Computed values

formula & case & theory & remark & result \\
\hline
TiN(111) with a full layer of O on the sites of the next N layer and H on one O in three & band of the symmetric Ti-O stretch of O bonded to three Ti (mixed with the symmetric Ti-O stretch of OH bonded to three Ti; the higher in wavenumber of 2 such; one mode per cell), 0.9 nm² cell & rev-vdW-DF2 & not checked against measurements; an idealized termination & absolute IR intensity A per cell (E-field perpendicular to the surface) 81 km/mol \\
otherwise H-terminated Si(001)-2×1 & band of the bend of CH bonded to C and Si (the higher in wavenumber of 2 such; one mode per cell) at the reacting site after the step C2H2(g) → C2H2* (at the two atoms of one dimer (bare Si and bare Si)), 2.4 nm² cell & DFT-PBEsol & not checked against measurements; the product may have lower forms; rough, from few k-points & absolute IR intensity A per cell (E ∥ surface, both directions summed) 11 km/mol \\
α-cristobalite SiO2(101) slab bearing 4.9 single silanols (≡Si-OH) per square nanometer of surface & band of the antisymmetric Mo-C stretch of C bonded to Mo and O (mixed with the skeletal bend at C bonded to Mo and O; skeletal bend at Mo bonded to five C and O; 3 modes per cell) at the reacting site after the step Mo(CO)6 → Mo(CO)5* + CO, 1.6 nm² cell & rev-vdW-DF2 & not checked against measurements; the product may have lower forms; less sure, as it couples to atoms that were held & absolute IR intensity A per cell (E-field perpendicular to the surface) 2.0 km/mol \\
pristine Ru(0001) slab & band of the skeletal bend at C bonded to two C and three Ru (mixed with the Ru-C stretch of CH bonded to two C and Ru; bend of CH bonded to two C and Ru; one mode per cell) at the reacting site after the step C5H5* → C5H4* + H* (earlier: Cp is adsorbed alone), 1.0 nm² cell & rev-vdW-DF2 & not checked against measurements; the product may have lower forms & absolute IR intensity A per cell (E-field perpendicular to the surface) 2.2 km/mol \\
hydroxylated monoclinic HfO2(-111), with 2.3 terminal OH and 2.3 bridging OH per nm² & band of the bend of OH bonded to two Hf (mixed with the antisymmetric Hf-O stretch of O bonded to three Hf; the 3rd highest in wavenumber of 4 such; one mode per cell) at the reacting site after the step O-HfCl3* + H2O → O-HfCl2(OH)* + HCl (earlier: HfCl4 binds at O-H and loses Cl as HCl), 1.3 nm² cell & rev-vdW-DF2 & not checked against measurements; the product may have lower forms & absolute IR intensity A per cell (E-field perpendicular to the surface) 0.8 km/mol \\
(2×1)-reconstructed Si0.5Ge0.5(100) surface with each dimer atom capped by a single H & band of the Hf-N stretch of N bonded to two C and Hf (mixed with the rock of CH3 bonded to C; 2 modes per cell) at the reacting site after the step Si-H* + Hf(NEtMe)4 → Si-Hf(NEtMe)3* + HNEtMe, 1.2 nm² cell & DFT-PBEsol & not checked against measurements; one random arrangement of the alloy; the product may have lower forms; rough, from few k-points & absolute IR intensity A per cell (E ∥ surface, both directions summed) 63 km/mol \\
hydroxylated (0001) surface of α-Al2O3 at a bridging OH coverage of 15.3 nm⁻² & band of the Al-O stretch of OH bonded to two Al (5 modes per cell) at the reacting site before the step O-H* + O-HfCl3* → (O)2HfCl2* + HCl (earlier: HfCl4 binds at O-H and loses Cl as HCl), 1.4 nm² cell & DFT-PBEsol & not checked against measurements; less sure, as it couples to atoms that were held; rough, from few k-points & absolute IR intensity A per cell (E ∥ surface, both directions summed) 930 km/mol \\
β-Si3N4(0001) with 6.0 NH2/nm² and 6.0 NH/nm² & band of the scissor of NH2 bonded to Hf (one mode per cell) at the reacting site before the step N-Hf(NH2)(NEtMe)2* + NH3 → N-Hf(NH2)2(NEtMe)* + HNEtMe (earlier: Hf(NEtMe)4 binds at N-H and loses NEtMe as HNEtMe, then NH3 replaces the grafted group's NEtMe with NH2, releasing HNEtMe), 1.5 nm² cell & r2SCAN+rVV10 & not checked against measurements & absolute IR intensity A per cell (E-field perpendicular to the surface) 3.6 km/mol \\